Computed values

monoclinic HfO2 in P21/c, Lu on Hf's site next to Ti on Hf's site, in its lowest form at each charge by DD-r²SCAN (remark: the supercell may bias an open shell's anisotropy; not checked against measurements) => P_min (q = 0), lowest principal value of the elastic dipole tensor P_ij (P > 0 for expansion) -4.7 eV, intermediate eigenvalue of the elastic dipole tensor in charge state 0 (positive for lattice expansion) -1.0 eV, elastic dipole tensor, max. principal value (q = 0, > 0 for expansion) 5.3 eV
4H-SiC in P6₃mc, hexagonal, nearest-neighbor N_C–S_C pair, in its lowest form at each charge by DFT-r2SCAN (remark: not checked against measurements) => minimum principal component of the elastic dipole tensor, charge state +1, Fermi level at the valence band maximum (positive for expansion) 4.6 eV, intermediate principal value of the force dipole tensor (elastic dipole, positive for dilation of the crystal) in the +1 charge state, E_F at the valence band top 13.1 eV, maximum eigenvalue of the elastic dipole tensor P_ij for q = +1 and E_F = E_VBM (positive = expansive) 21.3 eV
wurtzite GaN in P63mc, Mn on Ga's site next to a vacancy of N, in its lowest form at each charge by DD-r²SCAN (remark: not checked against measurements) => P_min (q = 0), lowest principal value of the elastic dipole tensor P_ij (P > 0 for expansion) -0.5 eV, intermediate eigenvalue of the elastic dipole tensor in charge state 0 (positive for lattice expansion) -0.4 eV, elastic dipole tensor, max. principal value (q = 0, > 0 for expansion) 0.0 eV
Ge-I, Pd_Ge, in its lowest form at each charge by DFT-r2SCAN (remark: the spin is unsure) => P_min (q = 0), lowest principal value of the elastic dipole tensor P_ij (P > 0 for expansion) -4.5 eV, intermediate eigenvalue of the elastic dipole tensor in charge state 0 (positive for lattice expansion) -4.5 eV, elastic dipole tensor, max. principal value (q = 0, > 0 for expansion) 7.3 eV
zinc blende InP in F4̄3m, cubic, Ag_In, in its lowest form at each charge by DD-r²SCAN => P_min (q = 0), lowest principal value of the elastic dipole tensor P_ij (P > 0 for expansion) -4.7 eV, intermediate eigenvalue of the elastic dipole tensor in charge state 0 (positive for lattice expansion) -3.9 eV, elastic dipole tensor, max. principal value (q = 0, > 0 for expansion) 1.5 eV
sinoite (Si₂N₂O), nearest-neighbor F_O–P_Si pair, in its lowest form at each charge by DD-r²SCAN (remark: not checked against measurements) => minimum principal component of the elastic dipole tensor, charge state -2, Fermi level at the valence band maximum (positive for expansion) 13.5 eV, intermediate principal value of the force dipole tensor (elastic dipole, positive for dilation of the crystal) in the -2 charge state, E_F at the valence band top 17.8 eV, maximum eigenvalue of the elastic dipole tensor P_ij for q = -2 and E_F = E_VBM (positive = expansive) 22.4 eV
cubic Y₂O₃, Auᵢ, in the lowest form on its migration path by DFT-r2SCAN (remark: a rival form or path lies close; not checked against measurements) => minimum principal component of the elastic dipole tensor, charge state -1, Fermi level at the valence band maximum (positive for expansion) 12.4 eV, intermediate principal value of the force dipole tensor (elastic dipole, positive for dilation of the crystal) in the -1 charge state, E_F at the valence band top 25.4 eV, maximum eigenvalue of the elastic dipole tensor P_ij for q = -1 and E_F = E_VBM (positive = expansive) 28.5 eV
monoclinic Ga₂O₃, nearest-neighbor Ti_Ga–V_Ga pair, in its lowest form at each charge by DFT-HSE06 (remark: the supercell may bias an open shell's anisotropy; not checked against measurements) => P_min (q = 0), lowest principal value of the elastic dipole tensor P_ij (P > 0 for expansion) -11.4 eV, intermediate eigenvalue of the elastic dipole tensor in charge state 0 (positive for lattice expansion) -4.0 eV, elastic dipole tensor, max. principal value (q = 0, > 0 for expansion) 4.7 eV
zinc blende GaAs, nearest-neighbor Cu_Ga–Se_As pair, in its lowest form at each charge by DD-r²SCAN => minimum principal component of the elastic dipole tensor, charge state -1, Fermi level at the valence band maximum (positive for expansion) -2.0 eV, intermediate principal value of the force dipole tensor (elastic dipole, positive for dilation of the crystal) in the -1 charge state, E_F at the valence band top -1.4 eV, maximum eigenvalue of the elastic dipole tensor P_ij for q = -1 and E_F = E_VBM (positive = expansive) -1.4 eV
rutile SnO₂ in P4₂/mnm, tetragonal, nearest-neighbor In_Sn–Sb_Sn pair, in its lowest form at each charge by DD-r²SCAN (remark: not checked against measurements) => P_min (q = 0), lowest principal value of the elastic dipole tensor P_ij (P > 0 for expansion) 1.4 eV, intermediate eigenvalue of the elastic dipole tensor in charge state 0 (positive for lattice expansion) 1.6 eV, elastic dipole tensor, max. principal value (q = 0, > 0 for expansion) 2.3 eV
α-quartz GeO₂, nearest-neighbor F_O–V_O pair, in its lowest form at each charge by DFT-r2SCAN (remark: not checked against measurements) => minimum principal component of the elastic dipole tensor, charge state +1, Fermi level at the valence band maximum (positive for expansion) -4.3 eV, intermediate principal value of the force dipole tensor (elastic dipole, positive for dilation of the crystal) in the +1 charge state, E_F at the valence band top -4.0 eV, maximum eigenvalue of the elastic dipole tensor P_ij for q = +1 and E_F = E_VBM (positive = expansive) 1.3 eV
alpha-Al₂O₃ in R3̄c, rhombohedral, Pb_Al, in its lowest form at each charge by DFT-HSE06 (remark: the supercell may bias an open shell's anisotropy; not checked against measurements) => P_min (q = 0), lowest principal value of the elastic dipole tensor P_ij (P > 0 for expansion) 18.3 eV, intermediate eigenvalue of the elastic dipole tensor in charge state 0 (positive for lattice expansion) 28.3 eV, elastic dipole tensor, max. principal value (q = 0, > 0 for expansion) 28.3 eV
rhombohedral AlLaO₃ in R3̄c, rhombohedral, Caᵢ, in the lowest form on its migration path by DFT-HSE06 (remark: rough, as the host's stress is far from linear; a rival form or path lies close; not checked against measurements) => minimum principal component of the elastic dipole tensor, charge state +2, Fermi level at the valence band maximum (positive for expansion) 22.0 eV, intermediate principal value of the force dipole tensor (elastic dipole, positive for dilation of the crystal) in the +2 charge state, E_F at the valence band top 27.0 eV, maximum eigenvalue of the elastic dipole tensor P_ij for q = +2 and E_F = E_VBM (positive = expansive) 45.6 eV
wurtzite BeO in P6₃mc, hexagonal, nearest-neighbor F_O–Li_Be pair, in its lowest form at each charge by DFT-HSE06 (remark: not checked against measurements) => minimum principal component of the elastic dipole tensor, charge state +1, Fermi level at the valence band maximum (positive for expansion) 8.5 eV, intermediate principal value of the force dipole tensor (elastic dipole, positive for dilation of the crystal) in the +1 charge state, E_F at the valence band top 9.5 eV, maximum eigenvalue of the elastic dipole tensor P_ij for q = +1 and E_F = E_VBM (positive = expansive) 10.0 eV
anatase (TiO₂), nearest-neighbor F_O–Y_Ti pair, in its lowest form at each charge by DD-r²SCAN (remark: not checked against measurements) => P_min (q = 0), lowest principal value of the elastic dipole tensor P_ij (P > 0 for expansion) 18.1 eV, intermediate eigenvalue of the elastic dipole tensor in charge state 0 (positive for lattice expansion) 20.0 eV, elastic dipole tensor, max. principal value (q = 0, > 0 for expansion) 26.8 eV
monoclinic ZrO₂ in P2₁/c, monoclinic, vanadium-for-zirconium substitution, in its lowest form at each charge by DFT-r2SCAN (remark: the supercell may bias an open shell's anisotropy; not checked against measurements) => minimum principal component of the elastic dipole tensor, charge state -1, Fermi level at the valence band maximum (positive for expansion) -7.7 eV, intermediate principal value of the force dipole tensor (elastic dipole, positive for dilation of the crystal) in the -1 charge state, E_F at the valence band top -5.6 eV, maximum eigenvalue of the elastic dipole tensor P_ij for q = -1 and E_F = E_VBM (positive = expansive) -1.0 eV
zinc blende GaP, nearest-neighbor Mg_Ga–V_Ga pair, in its lowest form at each charge by DD-r²SCAN (remark: the pair may not be bound; not checked against measurements) => minimum principal component of the elastic dipole tensor, charge state -3, Fermi level at the valence band maximum (positive for expansion) -10.3 eV, intermediate principal value of the force dipole tensor (elastic dipole, positive for dilation of the crystal) in the -3 charge state, E_F at the valence band top 0.4 eV, maximum eigenvalue of the elastic dipole tensor P_ij for q = -3 and E_F = E_VBM (positive = expansive) 0.7 eV
cubic BAs in F4̄3m, cubic, vanadium-for-boron substitution, in its lowest form at each charge by DFT-r2SCAN (remark: not checked against measurements) => minimum principal component of the elastic dipole tensor, charge state -1, Fermi level at the valence band maximum (positive for expansion) 9.8 eV, intermediate principal value of the force dipole tensor (elastic dipole, positive for dilation of the crystal) in the -1 charge state, E_F at the valence band top 9.8 eV, maximum eigenvalue of the elastic dipole tensor P_ij for q = -1 and E_F = E_VBM (positive = expansive) 11.3 eV
zincite (ZnO), nearest-neighbor Al_Zn–Li_Zn pair, in its lowest form at each charge by DFT-HSE06 (remark: not checked against measurements) => P_min (q = 0), lowest principal value of the elastic dipole tensor P_ij (P > 0 for expansion) -6.5 eV, intermediate eigenvalue of the elastic dipole tensor in charge state 0 (positive for lattice expansion) -6.2 eV, elastic dipole tensor, max. principal value (q = 0, > 0 for expansion) -5.8 eV
hexagonal La₂O₃, nearest-neighbor Sr_La–V_O pair, in its lowest form at each charge by DD-r²SCAN (remark: not checked against measurements) => minimum principal component of the elastic dipole tensor, charge state -1, Fermi level at the valence band maximum (positive for expansion) 5.8 eV, intermediate principal value of the force dipole tensor (elastic dipole, positive for dilation of the crystal) in the -1 charge state, E_F at the valence band top 8.4 eV, maximum eigenvalue of the elastic dipole tensor P_ij for q = -1 and E_F = E_VBM (positive = expansive) 9.1 eV
CuAu-type In₀.₅Ga₀.₅As, nearest-neighbor Sn_In–V_Ga pair, an ordered alloy, in its lowest form at each charge by DD-r²SCAN (remark: not checked against measurements) => minimum principal component of the elastic dipole tensor, charge state -2, Fermi level at the valence band maximum (positive for expansion) -6.7 eV, intermediate principal value of the force dipole tensor (elastic dipole, positive for dilation of the crystal) in the -2 charge state, E_F at the valence band top -6.1 eV, maximum eigenvalue of the elastic dipole tensor P_ij for q = -2 and E_F = E_VBM (positive = expansive) -3.9 eV
ordered Hf₀.₅Zr₀.₅O₂ in Pc, monoclinic, nearest-neighbor F_O–Sc_Hf pair, an ordered alloy, in its lowest form at each charge by DFT-r2SCAN (remark: not checked against measurements) => P_min (q = 0), lowest principal value of the elastic dipole tensor P_ij (P > 0 for expansion) -1.9 eV, intermediate eigenvalue of the elastic dipole tensor in charge state 0 (positive for lattice expansion) 1.0 eV, elastic dipole tensor, max. principal value (q = 0, > 0 for expansion) 2.4 eV
diamond cubic Si, nearest-neighbor Al_Si–S_Si pair, in its lowest form at each charge by DFT-HSE06 => P_min (q = 0), lowest principal value of the elastic dipole tensor P_ij (P > 0 for expansion) -0.7 eV, intermediate eigenvalue of the elastic dipole tensor in charge state 0 (positive for lattice expansion) 0.7 eV, elastic dipole tensor, max. principal value (q = 0, > 0 for expansion) 8.9 eV
BN in F-43m, Sc on B's site next to a vacancy of B, in the lowest form on its migration path by DFT-HSE06 (remark: not checked against measurements) => minimum principal component of the elastic dipole tensor, charge state -3, Fermi level at the valence band maximum (positive for expansion) 20.3 eV, intermediate principal value of the force dipole tensor (elastic dipole, positive for dilation of the crystal) in the -3 charge state, E_F at the valence band top 45.1 eV, maximum eigenvalue of the elastic dipole tensor P_ij for q = -3 and E_F = E_VBM (positive = expansive) 54.5 eV
C in Fd-3m, Bi on C's site next to a vacancy of C, in the lowest form on its migration path by DFT-PBEsol (remark: depends on the cell's size; the same calculation in r2SCAN missed its lab check) => minimum principal component of the elastic dipole tensor, charge state -1, Fermi level at the valence band maximum (positive for expansion) 7.7 eV, intermediate principal value of the force dipole tensor (elastic dipole, positive for dilation of the crystal) in the -1 charge state, E_F at the valence band top 54.2 eV, maximum eigenvalue of the elastic dipole tensor P_ij for q = -1 and E_F = E_VBM (positive = expansive) 54.2 eV
CaF2 in Fm-3m, Y on Ca's site next to interstitial H, in its lowest form at each charge by DD-r²SCAN (remark: not checked against measurements) => P_min (q = 0), lowest principal value of the elastic dipole tensor P_ij (P > 0 for expansion) 0.8 eV, intermediate eigenvalue of the elastic dipole tensor in charge state 0 (positive for lattice expansion) 2.1 eV, elastic dipole tensor, max. principal value (q = 0, > 0 for expansion) 2.1 eV
MgO in Fm-3m, Ga on Mg's site next to Li on Mg's site, in its lowest form at each charge by HSEsol (remark: not checked against measurements) => P_min (q = 0), lowest principal value of the elastic dipole tensor P_ij (P > 0 for expansion) -2.8 eV, intermediate eigenvalue of the elastic dipole tensor in charge state 0 (positive for lattice expansion) -2.2 eV, elastic dipole tensor, max. principal value (q = 0, > 0 for expansion) -2.0 eV
Nb in Im3̄m, cubic, nearest-neighbor Mg_Nb–V_Nb pair, in the lowest form on its migration path by DFT-r2SCAN (remark: a rival form or path lies close; the same calculation in PBEsol missed its lab check) => algebraically smallest eigenvalue of P_ij, the elastic dipole tensor (positive if the crystal expands) -10.0 eV, middle principal value of the elastic dipole tensor P_ij (positive = expands the crystal) -4.0 eV, largest principal value of the elastic dipole tensor (positive for lattice expansion) -4.0 eV
alpha-quartz SiO₂, nearest-neighbor C_Si–V_Si pair, in its lowest form at each charge by DD-r²SCAN (remark: depends on the cell's size; not checked against measurements) => P_min (q = 0), lowest principal value of the elastic dipole tensor P_ij (P > 0 for expansion) -31.3 eV, intermediate eigenvalue of the elastic dipole tensor in charge state 0 (positive for lattice expansion) -8.8 eV, elastic dipole tensor, max. principal value (q = 0, > 0 for expansion) 15.4 eV
w-AlN, nearest-neighbor C_N–Sc_Al pair, in its lowest form at each charge by DFT-HSE06 (remark: the pair may not be bound; not checked against measurements) => minimum principal component of the elastic dipole tensor, charge state -1, Fermi level at the valence band maximum (positive for expansion) 2.7 eV, intermediate principal value of the force dipole tensor (elastic dipole, positive for dilation of the crystal) in the -1 charge state, E_F at the valence band top 21.5 eV, maximum eigenvalue of the elastic dipole tensor P_ij for q = -1 and E_F = E_VBM (positive = expansive) 21.5 eV
zinc blende ZnSe in F4̄3m, cubic, nearest-neighbor In_Zn–V_Se pair, in its lowest form at each charge by DD-r²SCAN (remark: the pair may not be bound; not checked against measurements) => minimum principal component of the elastic dipole tensor, charge state +3, Fermi level at the valence band maximum (positive for expansion) 16.5 eV, intermediate principal value of the force dipole tensor (elastic dipole, positive for dilation of the crystal) in the +3 charge state, E_F at the valence band top 16.8 eV, maximum eigenvalue of the elastic dipole tensor P_ij for q = +3 and E_F = E_VBM (positive = expansive) 16.8 eV
bixbyite In2O3 in Ia-3, Hf on In's site next to interstitial O, in its lowest form at each charge by DFT-HSE06 (remark: not checked against measurements) => minimum principal component of the elastic dipole tensor, charge state -1, Fermi level at the valence band maximum (positive for expansion) 3.3 eV, intermediate principal value of the force dipole tensor (elastic dipole, positive for dilation of the crystal) in the -1 charge state, E_F at the valence band top 8.4 eV, maximum eigenvalue of the elastic dipole tensor P_ij for q = -1 and E_F = E_VBM (positive = expansive) 9.3 eV